Simulation summary

Q: What does TASK give for interstitial-type O defect near the boundary of non-crystalline ZrO2 on non-crystalline SiO2 (0.4 Å into the amorphous ZrO2 from interface 1, bonded to 1 O + 1 Zr at charge +2, bonded to 1 Si + 1 Zr at charge -2) (remark: one site in one model; shallow levels aren't counted; includes a wider rearrangement of the stack)?
A: The stable charge with the Fermi level at the VBM of amorphous ZrO2 is 1 e and the stable charge with the Fermi level at the CBM of amorphous ZrO2 is -2 e.